Simulation summary

aqueous equilibrium [Ce(C6H4O2)2(H2O)4]⁻ ⇌ [Ce(C6H4O2)2(OH)(H2O)]²⁻ + 2 H2O + H⁺, ligand, in any protonation state: catecholate by ωB97M-V/SMD//B3LYP-D4 with 12 explicit outer waters (remark: this method missed its lab check; the method's mean absolute error on like measurements is 1.6 log units) => ionisation constant pKa at 25 °C 14.6, standard Gibbs free energy of reaction at 25 °C 83.2 kJ/mol
dissociation step [Sc(C₄H₄O₆)(H₂O)₄]⁺ = [Sc(C₄H₃O₆)(H₂O)₄] + H⁺ (aqueous), ligand, in any protonation state: L-tartrate by ωB97M-V/SMD//B3LYP-D4 with 12 explicit outer waters (remark: this method missed its lab check; the method's mean absolute error on like measurements is 1.6 log units) => ionisation constant pKa at 25 °C 3.7, standard Gibbs free energy of reaction at 25 °C 21.0 kJ/mol
dissociation step [Sn(C₂H₃O₂)(H₂O)₃]⁺ = [Sn(C₂H₃O₂)(OH)(H₂O)₂] + H⁺ (aqueous), ligand, in any protonation state: acetate by ωB97M-V/SMD//B3LYP-D4 with 12 explicit outer waters (remark: this method missed its lab check; the method's mean absolute error on like measurements is 1.6 log units) => ionisation constant pKa at 25 °C 3.5, standard Gibbs free energy of reaction at 25 °C 20.1 kJ/mol
the aqueous equilibrium [AsO2(H3SiO4)(OH)]⁻ ⇌ [AsO3(H3SiO4)]²⁻ + H⁺, ligand, in any protonation state: silicate by ωB97M-V/C-PCM//B3LYP-D4 with no outer waters and a literature proton hydration energy (remark: the same calculation in ωB97M-V/SMD missed its lab check) => ionisation constant pKa at 25 °C 13.2
[La(C₃H₃O₄)(H₂O)₈]2+ = [La(C₃H₂O₄)(H₂O)₈]+ + H+ (aqueous), ligand, in any protonation state: malonate by ωB97M-V/SMD//B3LYP-D4 with no outer waters and a literature proton hydration energy (remark: this method missed its lab check; the method's mean absolute error on like measurements is 4.1 log units) => ionisation constant pKa at 25 °C 2.3, standard Gibbs free energy of reaction at 25 °C 13.0 kJ/mol
formation of neutral [Pd(C₃H₂O₄)(H₂O)₂] plus H₂O and H⁺ from the [Pd(C₃H₃O₄)(H₂O)₃]⁺ cation in water, ligand, in any protonation state: malonate by LC-ωPBE-D3(BJ)/SMD//B3LYP-D4 with no outer waters and a literature proton hydration energy (remark: the same calculation in ωB97M-V/SMD missed its lab check; the method's mean absolute error on like measurements is 4.1 log units) => ionisation constant pKa at 25 °C -2.8
the aqueous equilibrium [Au(HSO4)(H2O)] ⇌ [Au(SO4)(H2O)]⁻ + H⁺, ligand, in any protonation state: sulfate by PBE0-D3(BJ)/SMD//B3LYP-D4 with 12 explicit outer waters (remark: the same calculation in ωB97M-V/SMD missed its lab check; the method's mean absolute error on like measurements is 2.2 log units; a species often fell apart among outer waters) => ionisation constant pKa at 25 °C -2.8
reaction [Sb(H₃SiO₄)(OH)₂] + H₂O ⇌ [Sb(H₂SiO₄)(OH)₂(H₂O)]⁻ + H⁺ in aqueous solution, ligand, in any protonation state: silicate by ωB97M-V/SMD//B3LYP-D4 with 12 explicit outer waters plus a DLPNO-CCSD(T) correction found without them (remark: the same calculation in ωB97M-V/SMD missed its lab check; the method's mean absolute error on like measurements is 1.9 log units) => ionisation constant pKa at 25 °C 11.2
equilibrium [La(HSO₄)(H₂O)₇]²⁺ + H₂O ⇌ [La(SO₄)(H₂O)₈]⁺ + H⁺ in aqueous solution, ligand, in any protonation state: sulfate by ωB97M-V/SMD//B3LYP-D4 with 12 explicit outer waters (remark: this method missed its lab check; the method's mean absolute error on like measurements is 1.6 log units) => ionisation constant pKa at 25 °C -2.8, standard Gibbs free energy of reaction at 25 °C -16.0 kJ/mol
formation of neutral [Sr(C₂H₆O₇P₂)(H₂O)₅] plus H₂O and H⁺ from the [Sr(C₂H₇O₇P₂)(H₂O)₆]⁺ cation in water, ligand, in any protonation state: 1-hydroxyethane-1,1-diphosphonate by ωB97M-V/SMD//B3LYP-D4 with 12 explicit outer waters (remark: this method missed its lab check; the method's mean absolute error on like measurements is 1.6 log units) => ionisation constant pKa at 25 °C 2.1, standard Gibbs free energy of reaction at 25 °C 12.2 kJ/mol
dissociation of aqueous [La(C₂H₅O₇P₂)(H₂O)₅] into H⁺ and [La(C₂H₄O₇P₂)(H₂O)₅]⁻, ligand, in any protonation state: 1-hydroxyethane-1,1-diphosphonate by ωB97M-V/SMD//B3LYP-D4 with 12 explicit outer waters (remark: this method missed its lab check; the method's mean absolute error on like measurements is 1.6 log units) => ionisation constant pKa at 25 °C 5.0, standard Gibbs free energy of reaction at 25 °C 28.4 kJ/mol
conversion of [Fe(C₆H₄O₂)(H₂O)₄] to [Fe(C₆H₄O₂)(OH)(H₂O)₂]⁻ in water by H⁺ dissociation coupled with H₂O elimination, ligand, in any protonation state: catecholate by PBE0-D3(BJ)/SMD//B3LYP-D4 with 12 explicit outer waters (remark: the same calculation in ωB97M-V/SMD missed its lab check; the method's mean absolute error on like measurements is 2.2 log units) => ionisation constant pKa at 25 °C 8.3
the aqueous equilibrium [LaCl2(H2O)7]⁺ ⇌ [LaCl2(OH)(H2O)4] + 2 H2O + H⁺ by ωB97M-V/C-PCM//B3LYP-D4 with no outer waters and a literature proton hydration energy (remark: the same calculation in ωB97M-V/SMD missed its lab check) => ionisation constant pKa at 25 °C 10.9
formation of neutral [Sr(NO₃)(OH)(H₂O)₆] plus H₂O and H⁺ from the [Sr(NO₃)(H₂O)₈]⁺ cation in water, ligand, in any protonation state: nitrate by LC-ωPBE-D3(BJ)/SMD//B3LYP-D4 with no outer waters and a literature proton hydration energy (remark: the same calculation in ωB97M-V/SMD missed its lab check; the method's mean absolute error on like measurements is 4.1 log units) => ionisation constant pKa at 25 °C 19.1
aqueous equilibrium [Hg(C₂H₅NO₂)(OH)]⁺ + H₂O ⇌ [Hg(C₂H₄NO₂)(OH)(H₂O)] + H⁺, ligand, in any protonation state: glycinate by LC-ωPBE-D3(BJ)/SMD//B3LYP-D4 with no outer waters and a literature proton hydration energy (remark: the same calculation in ωB97M-V/SMD missed its lab check; the method's mean absolute error on like measurements is 4.1 log units) => ionisation constant pKa at 25 °C 4.0
reaction [Pb(HSO₄)(H₂O)₅]⁺ ⇌ [Pb(SO₄)(H₂O)₃] + 2 H₂O + H⁺ in aqueous solution, ligand, in any protonation state: sulfate by DLPNO-CCSD(T)/CBS//B3LYP-D4 plus ωB97M-V/SMD solvation with no outer waters and a literature proton hydration energy (remark: the same calculation in ωB97M-V/SMD missed its lab check; the method's mean absolute error on like measurements is 4.4 log units) => ionisation constant pKa at 25 °C -3.8